DFT results

| Crystal | Space group | Case | Method | Remark | Surface energy referenced to the bulk and molecular H2 [J/m^2] |
|---|---|---|---|---|---|
| lonsdaleite Ge(0001) surface | - | 6.7 Å film, hydrogen-capped | rSCAN | doubtful: it includes the strain energy of another functional's geometry | 0.253 |
| SiGe(11-20) surface | R-3m, no. 166 | 7.9 Å film, hydrogen-capped | LDA | doubtful: it includes the strain energy of another functional's geometry | 0.111 |
| SnSi2(100) surface | I-4m2, no. 119 | 8.3 Å film, hydrogen-capped | SCAN | doubtful: it includes the strain energy of another functional's geometry | 0.190 |
| SnSi3(010) surface | Fmm2, no. 42 | 9.6 Å film, hydrogen-capped | optB88-vdW | - | 0.311 |
| zinc-blende SnGe(110) surface | - | 6.6 Å film, hydrogen-capped | PET-OMAD-S (machine-learned potential) | - | 0.415 |
| Ge3Si(11-20) surface | P3m1, no. 156 | 6.0 Å film, hydrogen-capped | revPBE | doubtful: it includes the strain energy of another functional's geometry | 0.178 |
| SnSi2Ge3(100) surface | I-4m2, no. 119 | 8.1 Å film, hydrogen-capped | PBE | doubtful: it includes the strain energy of another functional's geometry | 0.150 |
| SiSn(0001) surface | P-6m2, no. 187 | 7.0 Å film, hydrogen-capped | PBEsol | doubtful: it includes the strain energy of another functional's geometry | 0.398 |
| diamond cubic Si | Fd-3m | (001) surface, 10.9 Å film, hydrogen-capped | LDA | doubtful: it includes the strain energy of another functional's geometry | 0.335 |
| Si3Ge2Sn(11-20) surface | P3m1, no. 156 | 8.1 Å film, hydrogen-capped | PET-OMAD-S (machine-learned potential) | - | 0.185 |
| Sn2SiGe3(11-20) surface | P3m1, no. 156 | 6.3 Å film, hydrogen-capped | MACE-MPA-0 (machine-learned potential) | - | 0.264 |
| C | Fd-3m | (111) surface, 8.2 Å film, hydrogen-capped | PW91 | - | -1.033 |